Computed values

(NH4)3Zr2(SO4)F9·2H2O (C2/m) by HSE06 hybrid DFT => theoretical direct band gap 6.34 eV, theoretical electronic band gap Eg with SOC included 6.33 eV
tetragonal Np(IO₃)₄ (P4₂/n) by HSE06 hybrid DFT => theoretical direct band gap 3.73 eV
orthorhombic BaSrAuN (Cmcm) by GW (G0W0@HSE06) => theoretical direct band gap 0.34 eV, Z(VBM) 0.71, spectral weight of the quasiparticle peak at the CBM 0.75, theoretical Eg^dir (with SOC) 0.35 eV
monoclinic Cs₃Sr(AsO₄)₂ (C2/m) by HSE06 hybrid DFT => theoretical direct band gap 2.20 eV